DFT results

## copper (Fm-3m, no. 225), ordered alloy with Ta substituting for 1 of 16 Cu atoms, neutral Cu15Ta cell with Im-3m symmetry, [110] tension, lateral contraction and shears free to relax
DFT-PBEsol results
remark: not checked against measurements; earlier instabilities weren't tested
tensile σ_ideal (first true-stress peak): 4.42 GPa
engineering strain at the peak of the tensile stress–strain curve: 6.2 %
relative change in theoretical tensile strength σth vs. the pure host: -22.1 %

## tungsten (Im-3m, no. 229), ordered alloy with Be substituting for 1 of 16 W atoms, charge-neutral W15Be cell with Pm-3m symmetry, uniaxial tensile loading along [100], all other stress components relaxed to zero
DFT (r2SCAN) results
remark: not checked against measurements; earlier instabilities weren't tested
tensile σ_ideal (first true-stress peak): 26.7 GPa
engineering strain at the peak of the tensile stress–strain curve: 12.5 %
relative change in theoretical tensile strength σth vs. the pure host: -17.3 %